Q: What does DFT-HSE06 give for BeAs2 (space group C2/c) (at 12 GPa)?
A: The computed min. direct gap is 1.046 eV and the direction-averaged hole mass mh (harmonic mean) is 0.206 m_0.

Task: estimate the r2SCAN+D3(BJ) result for RePtS2Se2 (space group Pm).
Answer: computed band-gap energy 0.0 eV

Task: estimate the DFT-PBEsol result for CaMg2AsSb (space group #156).
Answer: compression modulus 47 GPa

Task: estimate the DFT-HSE06 result for Cu2CdSiS4 (space group #31) (at 5 GPa).
Answer: photon energy at which the absorption coefficient reaches 10 μm⁻¹ 4.110 eV, 589 nm reflectivity 18.45 %, refractive index at a wavelength of 589 nm 2.506, extinction coefficient k at 589 nm 0.000, refractive index at a wavelength of 193 nm 2.655 and extinction coefficient k at 193 nm 1.441